Calculated properties

The reaction [C6H4N3]* + Mo(CO)6 → [C6H4N3]Mo(CO)5* + CO at a full inhibitor layer of benzotriazole (bound by benzotriazole + OH* → C6H4N3* + H2O; 2.1 per nm²) on amorphous SiO2 with 4.1 OH per nm² (1.45 nm² cell, gas at 10 Pa) was studied in transition-state theory on HSE06-D3(BJ)//r2SCAN+rVV10 (remark: not checked against measurements; an unconfirmed saddle; one patch of a glass that a learned potential made; the slab has a lower form; with estimated vibrations), where its log10 of the rate constant from the adsorbed state in s⁻¹ at 250 °C equals -2.8.
Within transition-state theory on optB88-vdW//r2SCAN+rVV10, the reaction Ru(dmbd)(CO)3 → C9H9O3Ru* + H* (by C-H scission; Ru(dmbd)(CO)3 = tricarbonyl(2,3-dimethylbutadiene)ruthenium) at a full inhibitor layer of butanal (bound by butanal → C4H7O* + ½ H2; 3.8 per nm²), less one molecule per cell, on bare Ru(0001) slab (1.57 nm² cell, gas at 10 Pa) (remark: not checked against measurements; with estimated vibrations) is found to have a log10 of the rate constant from the adsorbed state in s⁻¹ at 250 °C of 6.7.
The reaction Hf(NMe2)4 → HfC8H24N4(H)* (in which the surface's O-H bond parts, with what it took from the surface in brackets; Hf(NMe2)4 = tetrakis(dimethylamido)hafnium) at a full inhibitor layer of trimethoxy(propyl)silane (bound by Si(nPr)(OMe)3 + H* → SiC5H13O2* + CH4O; 2.5 per nm²), less one molecule per cell, on a-HfO₂ slab with 6.7 surface OH per nm² (1.19 nm² cell, gas at 10 Pa) was studied in transition-state theory on HSE06-D3(BJ)//r2SCAN+rVV10 (remark: not checked against measurements; one patch of a glass that a learned potential made; with estimated vibrations), where its log10 of the rate constant from the adsorbed state in s⁻¹ at 250 °C equals 4.7.
The reaction [C2H2N3]* + Hf(NMe2)4 → NMe2* + [C2H2N3]Hf(NMe2)3 (Hf(NMe2)4 = tetrakis(dimethylamido)hafnium) at a full inhibitor layer of 1,2,4-triazole (bound by triazole + NH2* → C2H2N3* + NH3; 3.4 per nm²), less one molecule per cell, on amorphous Si₃N₄ with surface densities of 4.3 NH₂ and 4.3 NH per nm² (1.16 nm² cell, gas at 10 Pa) was studied in transition-state theory on rev-vdW-DF2//r2SCAN+rVV10 (remark: not checked against measurements; its edge-sharing tetrahedra may be unusually reactive; one patch of a glass that a learned potential made; the slab has a lower form; with estimated vibrations), where its log10 of the rate constant from the adsorbed state in s⁻¹ at 250 °C equals -5.7.
The reaction HfCpCl3 → Hf(C5H5)Cl2* + Cl* (HfCpCl3 = trichloro(cyclopentadienyl)hafnium) at a full inhibitor layer of butanethiol (bound by BuSH → C4H9S* + ½ H2; 6.1 per nm²) on bare Cu(111) slab (1.48 nm² cell, gas at 10 Pa) was studied in transition-state theory on rev-vdW-DF2//r2SCAN+rVV10 (remark: not checked against measurements; a surface atom is drawn up, over an unknown barrier; from a constrained structure, not a true saddle; its electronic state is in doubt; with estimated vibrations), where its log10 of the rate constant from the adsorbed state in s⁻¹ at 250 °C equals -22.9.
The reaction HfCp(NMe2)3 → Hf(C5H5)(NMe2)2* + NMe2* (HfCp(NMe2)3 = (cyclopentadienyl)tris(dimethylamido)hafnium) at a full inhibitor layer of 1,3-dimethylimidazol-2-ylidene (bound by IMe → C5H7N2* + ½ H2; 3.4 per nm²) on bare W(110) slab (1.48 nm² cell, gas at 10 Pa) was studied in transition-state theory on optB88-vdW//r2SCAN+rVV10 (remark: not checked against measurements; from a constrained structure, not a true saddle; the inhibitors move aside, over an unknown barrier; with estimated vibrations), where its log10 of the rate constant from the adsorbed state in s⁻¹ at 250 °C equals -46.5.
The reaction O-H* + Ru(chd)(CO)3 → O-Ru(CO)3(chd·H)* (Ru(chd)(CO)3 = tricarbonyl(1,3-cyclohexadiene)ruthenium) on a-Al₂O₃ slab with 7.2 surface OH per nm² (1.11 nm² cell, gas at 10 Pa) was studied in transition-state theory on optB88-vdW//r2SCAN+rVV10 (remark: r2SCAN+rVV10 missed its lab check on sticking probabilities; a lower path may exist; one patch of a glass that a learned potential made; the slab has a lower form; with estimated vibrations), where its log10 of the rate constant from the adsorbed state in s⁻¹ at 250 °C equals -4.4.
The reaction Ru(EtCp)(dmpd) → Ru(EtCp)* + dmpd* (Ru(EtCp)(dmpd) = (2,4-dimethylpentadienyl)(ethylcyclopentadienyl)ruthenium) at a full inhibitor layer of butylphosphonic acid (bound by BuPO3H2 → PC4H10O3* + ½ H2; 5.6 per nm²), less one molecule per cell, on bare (100) face of TiN (1.78 nm² cell, gas at 10 Pa) was studied in transition-state theory on rev-vdW-DF2//r2SCAN+rVV10 (remark: not checked against measurements; a surface atom is drawn up, over an unknown barrier; from a constrained structure, not a true saddle; its electronic state is in doubt; with estimated vibrations), where its log10 of the rate constant from the adsorbed state in s⁻¹ at 250 °C equals -66.1.